First-principles data

- splitting of surface-bound HF into adsorbed fluorine and hydrogen atoms on Rh(100): harmonic transition-state theory on r2SCAN+rVV10//rev-vdW-DF2 (remark: the same calculation in rev-vdW-DF2 missed its lab check on barriers) log10 of the forward rate constant in s⁻¹ at 200 °C 9.7, log10 of the forward rate constant in s⁻¹ at 300 °C 10.0, log10 of the forward rate constant in s⁻¹ at 400 °C 10.2, lg(k_rev/s⁻¹) at 300 °C, site-normalised, unit coverages 5.3, log₁₀ of the surface reaction probability per collision from the gas phase at 300 °C -0.9